Calculated properties

Compound, Symmetry, System, Method, Density of states within about 0.4 eV of the Fermi level [states/eV per atom]
trigonal Si4Ge3Sn, P3m1, "neutral vacancy on the Si sublattice (next to 1 Ge and 3 Si), supercell of 32 atoms", DFT (r2SCAN), 0.158